ScPd6Sb (P4/mmm, no. 123), neutral antisite Sb on the Sc sublattice, 32-atom cell, chemical potentials of the pure elements
functional: r2SCAN
defect formation energy: 2.01 eV

Ca2PdH4 (I4/mmm, no. 139), Ag replacing Pd, 1/5 substitution
functional: r2SCAN
lattice constant a: 3.562 Å
lattice constant c: 13.90 Å
mean distance from the doped site to its 2 nearest neighbours: 1.677 Å
change in volume per atom: 1.273 %

Sc3RhNi2Sn3, (10-10)-oriented film, ~13 Å thick, indexed on the ordered crystal's axes, outermost Sc replaced by Ti
functional: HSE06
computed band gap: 0.00 eV

Ta3Ru (Fm-3m, no. 225), Ag replacing Ru, 1/8 substitution
functional: r2SCAN
lattice constant a: 6.445 Å
mean distance from the doped site to its 8 nearest neighbours: 2.845 Å
change in volume per atom: 0.746 %